Calculated properties

At the HSE level, a C-on-O substitution (CO) in NOSe2Tb3 (C2/m) (remark: further charges may be stable; 4f levels left out) shows a (−/4+) CTL above the VBM of 1.51 eV, a (−/4+) CTL below the CBM of 1.43 eV, a (2−/−) CTL above the VBM of 2.31 eV and a (2−/−) CTL below the CBM of 0.63 eV.
According to HSE, an O-on-As substitution (OAs) in Al4As4CdSe (R3m) (Wyckoff position 3a (0, 0, 0.05)) has a (−/+) CTL above the VBM of 1.28 eV and a (−/+) CTL below the CBM of 0.96 eV.